Q: What does r2SCAN + T-matrix and Boltzmann transport give for a substitutional molybdenum impurity (MoC) in cubic diamond (C) (charge -1, 1 unpaired electron, no free-carrier scattering, 1e20 defects/cm³) (remark: this method missed its lab check on dopants that give free carriers; leaves out scattering by the defect's spin or reorientation; rough, as its electronic state depends on the k-points; the force constants are rough)?
A: The mean phonon-defect scattering rate (4 THz) is 11 ns⁻¹, the mean phonon-defect scattering rate (6 THz) is 560 ns⁻¹, the mean phonon-defect scattering rate (8 THz) is 68 ns⁻¹, the mean phonon-defect scattering rate (12 THz) is 71 ns⁻¹, the mean phonon-defect scattering rate (16 THz) is 170 ns⁻¹ and the mean phonon-defect scattering rate (24 THz) is 120 ns⁻¹.

Task: estimate the binary-encounter-Bethe (BEB) theory on Hartree-Fock orbitals with an ωB97M-V threshold result for gaseous IrCl3Br (name: bromotrichloroiridium) (remark: not checked against measurements; Hartree-Fock's electronic state may differ from DFT's; a ground state's spin is unsure).
Answer: peak total electron-impact ionization cross section 16.5 Å² and electron energy at the peak of the ionization cross section 73 eV

Task: estimate the PBEsol on r2SCAN geometries result for Sb on Si's site at the single Shockley stacking fault (4,2) on (0001) in SiC [P6$_{3}$mc, hexagonal] (6H polytype, Zhdanov numbers counted towards the Si face, charge +1) (remark: not checked against measurements).
Answer: segregation energy (on the site nearest the fault plane, negative if bound, from the side of the polar fault on which the guest's energy is lower) 0.051 eV and segregation energy (on the lowest site near the fault, negative if bound, from the side of the polar fault on which the guest's energy is lower) 0.003 eV

Task: estimate the rev-vdW-DF2 result for a layer of Co adatoms on the Co/Si-terminated (100) surface of CoSi (1.17 nm² cell) (remark: at best metastable in rev-vdW-DF2; lies above a mixture of thinner and denser layers in rev-vdW-DF2; may be far too high, as forms that rebuild the surface were set aside).
Answer: work function (15.4 per nm²) 4.88 eV and mean Bader charge per adsorbate (15.4 per nm²) -0.08 e

Task: estimate the RPBE ΔSCF on r2SCAN+rVV10 geometries result for a C atom (in C8H25N4Ti, which has no bond to the surface; bonded to 3 H and N; one of 8 alike) of reacted Ti(NMe2)4 (turned into C8H25N4Ti (with H from the slab, with no bond to the surface)) on Ru(0001) fully covered with fcc-site H (coverage 0.99 per nm²) (remark: not checked against measurements; other products may be lower; the hole is probably overscreened in this small cell; a charge-transfer final state, so the main line may lie higher).
Answer: core-level C 1s binding-energy shift (relative to C bonded to 3 H and N in gaseous Ti(NMe2)4, after adding the adsorbate-free surface's work function) 0.92 eV

Q: What does r²SCAN give for an In atom (bonded to 6 O; 2.71 Å from the defect) at interstitial H (charge -1; as a hydroxyl; nearest metals Zn at 2.3 Å, Ga at 2.5 Å, In at 2.7 Å, In at 2.7 Å and In at 2.7 Å) in non-crystalline In–Ga–Zn oxide with [In]:[Ga]:[Zn] = 3:2:1 (remark: not checked against measurements; a learned potential made the glass; it may ionize in a larger cell; metals trap two of the electrons, and in HSE06 such forms are almost never as stable as charge +1; includes a lasting rearrangement of the glass; without the cell's charged background, about 0.2 eV higher per unit of positive charge; with the core hole its sign may differ)?
A: The initial-state In 1s binding-energy shift (relative to its element's mean in the defect-free film) is 0.32 eV and the initial-state In 1s binding-energy shift (relative to the same atom without the defect) is 0.13 eV.

Task: estimate the optB88-vdW//r2SCAN+rVV10 result for (cyclopentadienyl)tris(dimethylamido)hafnium adsorbed on a full inhibitor layer of 2,2,6,6-tetramethyl-3,5-heptanedione (enol) (bound by Hthd → C11H19O2* + ½ H2; 1.3 per nm²), less one molecule per cell, on pristine W(110) (1.48 nm² cell) (remark: not checked against measurements).
Answer: molecular adsorption energy (negative if bound) -2.28 eV

Task: estimate the optB88-vdW//rev-vdW-DF2 result for CNH$_{2}$* dissociation into NH$_{2}$* and C* on the Al-terminated Al$_{3}$Ti(110) surface (remark: not checked against measurements).
Answer: reaction energy (each species adsorbed separately) -0.68 eV

Q: What does r2SCAN+rVV10 give for Ga-doped wurtzite Al$_{0.75}$Sc$_{0.25}$N with Ga on 8.33% of cation sites ((0001) film at -2% biaxial strain, one quasi-random Al32Sc12Ga4N48 cell, single domain) (remark: not checked against measurements)?
A: The piezoelectric constant e33 is 1.55 C/m², the piezoelectric constant e31 is -0.75 C/m², the piezoelectric constant e15 is -0.42 C/m² and the piezoelectric constant e31,f of a clamped film is -1.43 C/m².

Q: What does ωB97M-V//r2SCAN+rVV10 give for the reaction O-H* + O-GaMe2* → (O)2GaMe* + CH4 (later ligand exchange; following O-H* + GaMe3 → O-GaMe2* + CH4; the grafted Ga is bonded to one O and one OH of the surface) on α-Al$_{2}$O$_{3}$(0001), hydroxylated, 15.3 bridging OH groups/nm² (1.37 nm² cell) (remark: not checked against measurements)?
A: The reaction energy (to the separated products) is -0.36 eV, the reaction energy (to the adsorbed products, before desorption) is -0.54 eV and the desorption energy of the gaseous product is 0.19 eV.

Q: What does scalar-relativistic r2SCAN give for the molybdenum–hafnium neutral-atom pair in isolation (lowest electronic state found, spin-unrestricted)?
A: The net number of unpaired spins (0.35 Å apart) is 2, the net number of unpaired spins (0.4 Å apart) is 2, the net number of unpaired spins (0.45 Å apart) is 0.00, the net number of unpaired spins (0.5 Å apart) is 0.00, the net number of unpaired spins (0.6 Å apart) is 0.00 and the net number of unpaired spins (0.7 Å apart) is 0.00.

Task: estimate the LAK on r2SCAN geometries result for an O atom (bonded to 3 In and 1 Zn; 3.43 Å from the defect) at an O vacancy (charge +2; the missing O was bonded to 3 In and 1 Zn; nearest metals In at 2.2 Å, Zn at 2.3 Å, In at 2.4 Å, In at 2.6 Å and Ga at 3.1 Å) in non-crystalline InGaZnO$_{4}$ (remark: such values missed their lab check; a learned potential made the glass).
Answer: quadrupole coupling C_Q of ¹⁷O -3.47 MHz

Task: estimate the r²SCAN result for an O atom (bonded to 3 In; 3.36 Å from the defect) at interstitial H (charge +1; as a hydroxyl; nearest metals In at 2.5 Å, In at 2.7 Å, Zn at 2.8 Å, In at 2.9 Å and In at 3.0 Å) in non-crystalline In–Ga–Zn oxide with [In]:[Ga]:[Zn] = 5:1:3 (remark: not checked against measurements; a learned potential made the glass; without the cell's charged background, about 0.2 eV higher per unit of positive charge; with the core hole its sign may differ).
Answer: initial-state O 1s binding-energy shift (relative to its element's mean in the defect-free film) -0.04 eV and initial-state O 1s binding-energy shift (relative to the same atom without the defect) 0.01 eV

Task: estimate the a collision-limit estimate on r2SCAN-D4//PBE0-D3(BJ) result for the gas-phase reaction SnH3(iPr) → SnH3 + iPr (remark: not checked against measurements).
Answer: log10 of an upper bound on the high-pressure rate constant in s⁻¹ (200 °C) -5.8, log10 of an upper bound on the high-pressure rate constant in s⁻¹ (300 °C) -1.5 and log10 of an upper bound on the high-pressure rate constant in s⁻¹ (400 °C) 1.4

Task: estimate the r2SCAN on r2SCAN+rVV10 geometries result for an O atom (in CO; bonded to C, and to 2 Mo of the surface) of the adsorbed product of the step CoCp(CO)2 → Co(C5H5)(CO)* + CO* on bare Mo(110) surface (coverage 0.89 per nm²) (remark: the product may have lower forms).
Answer: Bader charge of O (ground state) -1.20 e, Bader charge of O (with the core hole, counting its charge) -0.79 e and adsorbate's gain of Bader electrons with the core hole (which overstates the charge transfer) 0.87

Q: What does HSE06 give for monoclinic (P21/c) ZrO2 with N on 1.56% of the anion sites and F on 1.56% of the anion sites (stress-free, Zr32O62NF cell) (remark: not checked against measurements)?
A: The calculated band gap (counting any defect levels) is 5.03 eV.

Q: What does transition-state theory on rev-vdW-DF2//r2SCAN+rVV10 give for AsH3 adsorbed on a-SiO$_{2}$ with a surface OH coverage of 4.1 per nm² (1.45 nm² cell) (remark: not checked against measurements; one patch of a glass that a learned potential made; the slab has a lower form)?
A: The Arrhenius activation energy of molecular desorption (250 °C) is 0.28 eV, the log10 of the rate constant of molecular desorption in s⁻¹ (150 °C) is 11.2, the log10 of the rate constant of molecular desorption in s⁻¹ (250 °C) is 11.9, the log10 of the rate constant of molecular desorption in s⁻¹ (350 °C) is 12.3 and the log10 of the rate constant of molecular desorption in s⁻¹ (450 °C) is 12.6.

Task: estimate the rev-vdW-DF2 with HSE06 band edges result for Y on Zr's site in ZrSiO4 [I41/amd] (with the pure elements as reservoirs) (remark: not checked against measurements).
Answer: formation energy with Fermi level in mid gap 0.35 eV and most stable charge with Fermi level in mid gap -1 e

Task: estimate the HSE06-D3(BJ) on r2SCAN+rVV10 geometries result for one N2 molecule on free-standing monolayer 1H-MoS2 with one S vacancy in the upper face (in its physisorption well on the upper side).
Answer: calculated gap between the filled and empty levels at Γ (in a periodic sheet of 80 atoms) 1.72 eV

Task: estimate the rev-vdW-DF2 result for the reaction Si2H6* → SiH3SiH2* + H* on Si-terminated CoSi2(111) precovered with 3.6 CO per nm² (1.12 nm² cell).
Answer: Si-H distance in the transition state (breaking bond) 1.71 Å, magnitude of the transition state's imaginary frequency (rigid slab) 405 cm-1, net Bader charge on the adsorbate in the transition state -0.15 e and zero-point correction to the forward barrier -0.05 eV

Q: What does a collision-limit estimate on ωB97M-V//PBE0-D3(BJ) give for the gas-phase reaction RuCpCl(CO)2 → RuCp(CO)2 + Cl (remark: not checked against measurements)?
A: The log10 of an upper bound on the high-pressure rate constant in s⁻¹ (200 °C) is -19.1, the log10 of an upper bound on the high-pressure rate constant in s⁻¹ (300 °C) is -12.8 and the log10 of an upper bound on the high-pressure rate constant in s⁻¹ (400 °C) is -8.3.

Q: What does G0W0 from r2SCAN + r2SCAN relaxation energies give for a tantalum substitutional on hafnium (TaHf) in ZrHfO$_{4}$ [P-1, triclinic] (an ordered alloy) (remark: spin-orbit coupling matters here, and is left out; less sure for a partly filled d or f shell; the host's gap may be too narrow; not converged with the cell's size; not checked against measurements)?
A: The transition level above valence band (+1/0) is 4.71 eV.

Task: estimate the HSE06 on r2SCAN geometries result for an O atom (bonded to 1 In, 1 Ga and 1 Zn; 3.93 Å from the defect) at an O vacancy (charge +2; the missing O was bonded to 4 In; nearest metals In at 1.7 Å, In at 2.1 Å, In at 2.3 Å, In at 2.5 Å and Zn at 3.2 Å) in amorphous In-Ga-Zn oxide (In:Ga:Zn = 5:1:6) (remark: such values missed their lab check; a learned potential made the glass; includes a lasting rearrangement of the glass).
Answer: quadrupole coupling C_Q of ¹⁷O 4.41 MHz

Q: What does B2GP-PLYP-D3(BJ)//ωB97X-D3(BJ) give for gaseous Ti(SiCl3)Cl3 (name: trichloro(trichlorosilyl)titanium) (remark: not checked against measurements)?
A: The vertical ionization energy is 9.77 eV, the adiabatic ionization energy (the cation is rearranged) is 7.76 eV, the vertical electron affinity is 2.38 eV, the adiabatic electron affinity is 3.02 eV and the anion vertical detachment energy is 3.42 eV.